1. CsIrTe$_2$ [P6$_3$/mmc, No. 194]: PBEsol elastic constant C13 28.40 GPa, elastic constant C33 56.75 GPa, elastic constant C44 23.61 GPa, Poisson's ratio (Hill average) 0.271, longitudinal speed of sound in a polycrystal 3.242 km/s, transverse speed of sound in a polycrystal 1.818 km/s
2. LaInSe$_2$ [R3m, No. 160]: PBEsol elastic constant C13 28.14 GPa, elastic constant C33 44.97 GPa, elastic constant C44 16.16 GPa, Poisson's ratio (Hill average) 0.327, longitudinal speed of sound in a polycrystal 3.140 km/s, transverse speed of sound in a polycrystal 1.591 km/s
3. Cd$_3$Zn$_3$S$_4$Se$_2$ [P3m1, No. 156]: PBEsol elastic constant C13 43.66 GPa, elastic constant C33 117.4 GPa, elastic constant C44 18.47 GPa, Poisson's ratio (Hill average) 0.345, longitudinal speed of sound in a polycrystal 4.347 km/s, transverse speed of sound in a polycrystal 2.113 km/s
4. B$_7$As$_2$Sb$_5$ [R3m, No. 160]: PBEsol elastic constant C13 38.16 GPa, elastic constant C33 268.4 GPa, elastic constant C44 85.02 GPa, Poisson's ratio (Hill average) 0.174, Vickers hardness (empirical estimate) 14.12 GPa, longitudinal speed of sound in a polycrystal 6.308 km/s
5. Sr$_3$Ca$_3$SnS$_8$ [R$\bar{3}$m, No. 166]: PBEsol elastic constant C13 33.16 GPa, elastic constant C33 88.00 GPa, elastic constant C44 37.31 GPa, Poisson's ratio (Hill average) 0.243, longitudinal speed of sound in a polycrystal 5.281 km/s, transverse speed of sound in a polycrystal 3.077 km/s
6. RbK2TeF [P4/mmm, #123]: PBEsol elastic constant C13 9.00 GPa, elastic constant C33 48.07 GPa, elastic constant C44 10.90 GPa, Poisson's ratio (Hill average) 0.235, longitudinal speed of sound in a polycrystal 3.434 km/s, transverse speed of sound in a polycrystal 2.021 km/s
7. Ca$_2$Rh$_3$Li [R$\bar{3}$m, No. 166]: HSE06 elastic constant C13 39.57 GPa, elastic constant C33 119.6 GPa, elastic constant C44 22.27 GPa, largest spin moment on one atom 0.644 μB, Poisson's ratio (Hill average) 0.316, longitudinal speed of sound in a polycrystal 4.725 km/s
8. MgSc$_2$Ga [P4/mmm, No. 123]: HSE06 elastic constant C13 59.03 GPa, elastic constant C33 81.36 GPa, elastic constant C44 68.06 GPa, Poisson's ratio (Hill average) 0.245, longitudinal speed of sound in a polycrystal 5.710 km/s, transverse speed of sound in a polycrystal 3.318 km/s
9. mercury(II) hexafluorosilicate [R$\bar{3}$, No. 148]: r2SCAN elastic constant C13 25.72 GPa, elastic constant C33 65.43 GPa, elastic constant C44 27.00 GPa, Poisson's ratio (Hill average) 0.293, longitudinal speed of sound in a polycrystal 3.037 km/s, transverse speed of sound in a polycrystal 1.643 km/s
10. Ba3FeBi2O9 [P-3m1]: PBEsol elastic constant C13 86.41 GPa, elastic constant C33 197.0 GPa, elastic constant C44 71.19 GPa, largest spin moment on one atom 2.649 μB, Poisson's ratio (Hill average) 0.288, longitudinal speed of sound in a polycrystal 5.207 km/s
11. Ca$_2$AuPd [P4/mmm, No. 123]: PBEsol elastic constant C13 45.80 GPa, elastic constant C33 91.29 GPa, elastic constant C44 30.61 GPa, Poisson's ratio (Hill average) 0.306, longitudinal speed of sound in a polycrystal 3.625 km/s, transverse speed of sound in a polycrystal 1.915 km/s
12. WRh [P4/mmm, No. 123]: LDA elastic constant C13 232.1 GPa, elastic constant C33 567.7 GPa, elastic constant C44 219.3 GPa, Poisson's ratio (Hill average) 0.279, longitudinal speed of sound in a polycrystal 5.915 km/s, transverse speed of sound in a polycrystal 3.277 km/s